Compound	Space group	System	Functional	Remark	Result
Co₇Si₄	P-6m2	ferromagnetic	DFT-PBE	doubtful: the average over energy may be far from the value at the Fermi level itself, and can even change the other way	density of states within about 0.4 eV of the Fermi level 1.026 states/eV per atom
Zr₂TaNbSi₄	P2/m	-	DFT-PBEsol	-	volume 17.7 Å³ per atom
MnTaP₂	P-3m1	-	DFT (LDA)	-	net moment 0.44 μB per atom
GaS	P6₃mc	+2.25% shear, axes [1-100] and [11-20]	PBE+D3(BJ)	-	hole mass (harmonic mean over directions) 0.404 m_e; energy relative to the unstrained cell 1.415 meV/atom; shear stress 0.940 GPa